First-principles data

Q: What does ωB97M-V/SMD//B3LYP-D4 give for SiH2(SiH3)-Br (solvent: water) (before any attack on the bond shown by the dash)?
A: The Si-Br Wiberg bond order (bond to the leaving group) is 0.89, the intrinsic atomic orbital charge on the central Si is 0.54 e, the intrinsic atomic orbital charge on the leaving Br is -0.33 e, the HOMO energy is -9.959 eV and the LUMO energy (may be a diffuse state) is 0.653 eV.

Q: What does ωB97M-V/SMD//B3LYP-D4 give for the transition state in the aqueous cleavage of the Si-Br bond of SiH(SiH3)2-Br (a cluster model of silicon after a halogen's etch) by HF (3 further explicit waters, etchant at 1 mol/L, direct path with no adduct; at this point: Si-F forms, Si-Br breaks and 2 H transfers)?
A: The Si-Br Wiberg bond order (bond to the leaving group) is 0.70, the intrinsic atomic orbital charge on the central Si is 0.38 e, the intrinsic atomic orbital charge on the leaving Br is -0.43 e and the Si-F Wiberg bond order (forming bond) is 0.14.